First-principles data

glassy AlN, one Ar atom, at one cell's lowest site, centred 2.19 Å from the nearest atom of the undisturbed glass, closest contact Ar to N 2.46 Å, at rest; r2SCAN+rVV10 (remark: a learned potential made the glass); Bader charge on Ar: -0.15 e; largest atomic displacement u_max (glass atoms only): 0.28 Å; glass deformation energy E_def: 0.58 eV